Simulation summary

| formula | space group | system | functional | remark | ΔE_sub [eV] |
|---|---|---|---|---|---|
| Zn₆Cr | No. 139 | Al_Zn defect (site 1 of 2), 1 out of 24 | vdW-DF-cx | doubtful: it includes the strain energy of another functional's geometry | -0.7 |
| AlB2-type yttrium diboride | - | K_Y defect, 1 out of 8 | PET-OMat-S (machine-learned potential) | - | 5.3 |
| Al₃CoTa₂ | No. 166 | Hf_Ta defect, 1 out of 8 | vdW-DF3-opt2 | - | -0.1 |
| pyrite-type palladium pernitride | No. 205 | Zr_Pd defect, 1 out of 16 | PET-OMat-S (machine-learned potential) | - | -3.0 |
| YSi₃ | No. 139 | Gd_Y defect (site 1 of 2), 1 out of 8 | r2SCAN meta-GGA | - | 0.0 |
| 1T-vanadium diselenide | - | Sn_Se defect, 1 out of 18 | PET-OMat-S (machine-learned potential) | doubtful: it includes the strain energy of another functional's geometry | 1.3 |
| Li8N2Te | I41md | Se substituting for N, 1 in 8 | r2SCAN+rVV10 | - | 0.1 |
| ordered Cs₀.₆Li₀.₄Br | No. 8 | Se_Br defect (3-fold site), 1 out of 15 | r2SCAN meta-GGA | - | 2.7 |